Calculated properties

| Compound | Space group | Functional | Result |
|---|---|---|---|
| LaIr₂B₂C | I4/mmm | DFT-r2SCAN | B 2p PDOS per atom integrated over occupied states 2.5; occupied B 2p band centre relative to EF -4.80 eV; C 2p PDOS per atom integrated over occupied states 3.3; occupied C 2p band centre relative to EF -3.80 eV |
| Bi₂AmO₄Br | P4/mmm | DFT-r2SCAN | Am 5f PDOS per atom integrated over occupied states 6.2; occupied Am 5f band centre relative to EF -0.54 eV; O 2p PDOS per atom integrated over occupied states 4.9; occupied O 2p band centre relative to EF -4.12 eV; Br 4p PDOS per atom integrated over occupied states 5.5; occupied Br 4p band centre relative to EF -3.43 eV |
| SrPd₁₂ | I4/mmm | DFT-r2SCAN | Pd 4d PDOS per atom integrated over occupied states 9.3; occupied Pd 4d band centre relative to EF -2.38 eV |
| Hf₃TiO₈ | I-42m | DFT-r2SCAN | Hf 5d PDOS per atom integrated over occupied states 1.6; occupied Hf 5d band centre relative to the VBM -3.40 eV; Ti 3d PDOS per atom integrated over occupied states 2.0; occupied Ti 3d band centre relative to the VBM -3.00 eV; O 2p PDOS per atom integrated over occupied states 4.9; occupied O 2p band centre relative to the VBM -2.39 eV |
| CdTa(BF4)F6 | P21/c | DFT-r2SCAN | Cd 4d PDOS per atom integrated over occupied states 10; occupied Cd 4d band centre relative to the VBM -4.14 eV; Ta 5d PDOS per atom integrated over occupied states 2.0; occupied Ta 5d band centre relative to the VBM -2.85 eV; B 2p PDOS per atom integrated over occupied states 0.8; occupied B 2p band centre relative to the VBM -4.19 eV |
| Fe2I5Br | P1 | r2SCAN+U+rVV10 | Fe 3d PDOS per atom integrated over occupied states 6.1; occupied Fe 3d band centre relative to the VBM -5.56 eV; I 5p PDOS per atom integrated over occupied states 5.3; occupied I 5p band centre relative to the VBM -1.67 eV; Br 4p PDOS per atom integrated over occupied states 5.5; occupied Br 4p band centre relative to the VBM -1.84 eV |
| MgInVCl₆ | C2 | r2SCAN+U+rVV10 | In 5s PDOS per atom integrated over occupied states 1.9; occupied In 5s band centre relative to the VBM -1.97 eV; In 5p PDOS per atom integrated over occupied states 0.7; V 3d PDOS per atom integrated over occupied states 3.4; occupied V 3d band centre relative to the VBM -2.49 eV; Cl 3p PDOS per atom integrated over occupied states 5.5 |
| Ba₂SnAsP | P2₁/m | r2SCAN+rVV10 | Ba 5p PDOS per atom integrated over occupied states 6.0; occupied Ba 5p band centre relative to the VBM -13.66 eV; Sn 5s PDOS per atom integrated over occupied states 1.6; occupied Sn 5s band centre relative to the VBM -7.21 eV; Sn 5p PDOS per atom integrated over occupied states 2.7; As 4s PDOS per atom integrated over occupied states 1.8 |
| Cs₃Tl₂Te₄ | C2/c | r2SCAN+rVV10 | Cs 5p PDOS per atom integrated over occupied states 6.0; occupied Cs 5p band centre relative to EF -8.97 eV; Tl 6s PDOS per atom integrated over occupied states 1.5; occupied Tl 6s band centre relative to EF -6.36 eV; Tl 6p PDOS per atom integrated over occupied states 1.6; Te 5s PDOS per atom integrated over occupied states 1.8 |
| C₁₃H₇Cl₂N₂O₂ | P-1 | r2SCAN+rVV10 | C 2p PDOS per atom integrated over occupied states 2.7; occupied C 2p band centre relative to the VBM -5.37 eV; H 1s PDOS per atom integrated over occupied states 0.7; occupied H 1s band centre relative to the VBM -6.19 eV; O 2p PDOS per atom integrated over occupied states 4.4; occupied O 2p band centre relative to the VBM -3.55 eV |
| Sc₄HfIn₅ | P4/mmm | DFT-r2SCAN | In 5p PDOS per atom integrated over occupied states 2.4; occupied In 5p band centre relative to EF -2.68 eV |
| UOSeBr | R3m | r2SCAN+rVV10 | Se 4p PDOS per atom integrated over occupied states 4.1; occupied Se 4p band centre relative to the VBM -1.66 eV; Br 4p PDOS per atom integrated over occupied states 5.2; occupied Br 4p band centre relative to the VBM -2.25 eV |
| TiCrGe | Pnma | DFT-r2SCAN | Ge 4p PDOS per atom integrated over occupied states 3.3; occupied Ge 4p band centre relative to EF -3.30 eV |
| La3RhPt2In3 | P-62m | DFT-r2SCAN | La 5d PDOS per atom integrated over occupied states 2.1; occupied La 5d band centre relative to EF -2.53 eV; La 4f PDOS per atom integrated over occupied states 0.2; occupied La 4f band centre relative to EF -1.89 eV; Rh 4d PDOS per atom integrated over occupied states 8.4; occupied Rh 4d band centre relative to EF -2.10 eV |
| YPdAs | P6₃/mmc | DFT-r2SCAN | As 4p PDOS per atom integrated over occupied states 3.9; occupied As 4p band centre relative to EF -3.93 eV |
| Ca₂NiAu₃Ga₄ | P-4m2 | DFT-r2SCAN | Ga 4p PDOS per atom integrated over occupied states 2.6; occupied Ga 4p band centre relative to EF -3.15 eV |
| CaLaSn | P4/nmm | DFT-r2SCAN | Sn 5p PDOS per atom integrated over occupied states 3.6; occupied Sn 5p band centre relative to EF -1.40 eV |
| Fe₉Rh₃B₄ | Pm | DFT-r2SCAN | Fe 3d PDOS per atom integrated over occupied states 6.7; occupied Fe 3d band centre relative to EF -2.92 eV; Rh 4d PDOS per atom integrated over occupied states 8.2; occupied Rh 4d band centre relative to EF -3.39 eV; B 2p PDOS per atom integrated over occupied states 2.8; occupied B 2p band centre relative to EF -4.63 eV |
| Ni₃GaSn₅ | C2/m | DFT-r2SCAN | Ni 3d PDOS per atom integrated over occupied states 8.9; occupied Ni 3d band centre relative to EF -2.56 eV; Ga 4s PDOS per atom integrated over occupied states 1.5; occupied Ga 4s band centre relative to EF -5.85 eV; Ga 4p PDOS per atom integrated over occupied states 2.0; occupied Ga 4p band centre relative to EF -3.33 eV |
| Pb₂MnPaS₅ | Cmc2₁ | DFT-r2SCAN | Pa 5f PDOS per atom integrated over occupied states 1.8; occupied Pa 5f band centre relative to the VBM -1.41 eV; S 3p PDOS per atom integrated over occupied states 4.7; occupied S 3p band centre relative to the VBM -3.69 eV |
| ZrNbAs | I4/mmm | DFT-r2SCAN | As 4p PDOS per atom integrated over occupied states 3.7; occupied As 4p band centre relative to EF -4.62 eV |
| LuPdIn | P-62m | DFT-r2SCAN | In 5s PDOS per atom integrated over occupied states 1.1; occupied In 5s band centre relative to EF -5.95 eV; In 5p PDOS per atom integrated over occupied states 2.3; occupied In 5p band centre relative to EF -2.55 eV |
| Fr₂CuScCl₆ | Fm-3m | r2SCAN+rVV10 | Cu 3d PDOS per atom integrated over occupied states 9.9; occupied Cu 3d band centre relative to the VBM -0.42 eV; Sc 3d PDOS per atom integrated over occupied states 1.5; Cl 3p PDOS per atom integrated over occupied states 5.6; occupied Cl 3p band centre relative to the VBM -3.53 eV |
| Ba2Zn3In5 | P-4m2 | DFT-r2SCAN | In 5p PDOS per atom integrated over occupied states 2.5; occupied In 5p band centre relative to EF -2.63 eV |